Calculated properties

Within HSE06-D3(BJ)//r2SCAN+rVV10, the reaction N-H* + TiBr4 → N-TiBr3* + HBr on a-Si<sub>3</sub>N<sub>4</sub> slab terminated by NH<sub>2</sub> (4.3 nm⁻²) and NH (4.3 nm⁻²) (1.16 nm² surface unit cell) (remark: not checked against measurements; its edge-sharing tetrahedra may be unusually reactive; one patch of a glass that a learned potential made; the adsorbed by-product has given its proton to another atom; the slab has a lower form) is found to have a reaction energy (from the separated reactants to the adsorbed products) of -1.57 eV and a desorption energy of the gaseous product of 0.89 eV.